{"formula": "monoclinic Co3Mn7O16", "sg": "Pm", "xc": "r²SCAN+U", "net spin moment [μB/atom]": 0.5}